DFT results

PBEsol run on Ga₂Al₂Co (space group C2/m) finished: average DOS within approximately ±0.2 eV of the Fermi level = 0.343 states/eV per atom
r²SCAN+D3(BJ)-ATM run on In₂Ca₆O (space group Fm3̄m), (110)-plane biaxial strain: +1% finished: average DOS within approximately ±0.2 eV of the Fermi level = 1.000 states/eV per atom, E_strained − E_unstrained = 1.345 meV per atom, ⟨σ_∥⟩ (tension positive) = 0.810 GPa
r2SCAN run on Ni₃Sb (space group Pm3̄m) finished: average DOS within approximately ±0.2 eV of the Fermi level = 0.862 states/eV per atom, average v_F = 2.845 10⁵ m/s, Hill shear modulus = 69.16 GPa, Hill-averaged Young's modulus = 184.6 GPa, elastic stiffness coefficient c11 = 268.9 GPa, elastic stiffness coefficient c12 = 144.9 GPa
PBEsol run on NiPt₄Fe₄ (space group I4/mmm) finished: average DOS within approximately ±0.2 eV of the Fermi level = 1.051 states/eV per atom, spin polarisation near the Fermi level = -51.80 %, max. atomic spin moment m_s = 2.865 μ_B
r2SCAN run on Co₇Ir (space group Fm3̄m) finished: average DOS within approximately ±0.2 eV of the Fermi level = 0.700 states/eV per atom, spin polarisation near the Fermi level = -55.74 %, max. atomic spin moment m_s = 1.968 μ_B
r2SCAN run on FeMnGe (space group Pmmn) finished: average DOS within approximately ±0.2 eV of the Fermi level = 0.447 states/eV per atom, spin polarisation near the Fermi level = -36.93 %, max. atomic spin moment m_s = 3.351 μ_B
PBEsol run on B2 MnNi (space group Pm-3m) finished: average DOS within approximately ±0.2 eV of the Fermi level = 0.766 states/eV per atom, average v_F = 3.554 10⁵ m/s, spin polarisation near the Fermi level = -64.39 %, max. atomic spin moment m_s = 3.416 μ_B
LDA+SOC run on FeRuBi₂O₆ (space group P4/mmm) finished: average DOS within approximately ±0.2 eV of the Fermi level = 0.634 states/eV per atom, max. atomic spin moment m_s = 3.219 μ_B, largest single-atom μ_orb (magnitude) = 0.075 μ_B